Simulation summary

Task: estimate the transition-state theory on RPBE//r²SCAN+rVV10 result for the etch step (*O)SiF3 + CHF3(g) → *OCHF2 + SiF4(g) (CHF3 breaking the last Si-O back bond; once the site has reacted with 2 HF) on amorphous SiO2 with a surface OH density of 4.1 nm⁻² (reaction site: Si, initial bonds to F: 1.56, 1.57 and 1.57 Å, to O: 1.60 Å, bond broken: 1.60 Å, cell area: 1.45 nm²) (remark: r2SCAN+rVV10 missed its lab check on barriers; one patch of a glass that a learned potential made; one site of one small amorphous model; the saddle may be that of another motion; the surface is metastable, as it has a lower form).
Answer: log₁₀[r(1 Torr, 25 °C)/s⁻¹] for reaction from the gas phase (r per free site) -41.3, log₁₀[r(1 Torr, 250 °C)/s⁻¹] for reaction from the gas phase (r per free site) -22.8 and log₁₀[r(1 Torr, 600 °C)/s⁻¹] for reaction from the gas phase (r per free site) -12.8

Q: What does transition-state theory on rev-vdW-DF2//r²SCAN+rVV10 give for the etch step (*Ge)SiHCl2 + H2O(g) → *GeH + SiHCl2(OH)(g) (H2O breaking the last Si-Ge back bond) on Ge(111), with one H on each top Ge atom (1.25 nm² cell) (remark: r2SCAN+rVV10 missed its lab check on barriers)?
A: The log₁₀[r(1 Torr, 25 °C)/s⁻¹] for reaction from the gas phase (r per free site) is -15.2, the log₁₀[r(1 Torr, 250 °C)/s⁻¹] for reaction from the gas phase (r per free site) is -7.8, the log₁₀[r(1 Torr, 600 °C)/s⁻¹] for reaction from the gas phase (r per free site) is -3.8, the log10 k (k in s⁻¹, reaction from the adsorbed state, 25 °C) is -9.1 and the log10 k (k in s⁻¹, reaction from the adsorbed state, 250 °C) is -0.8.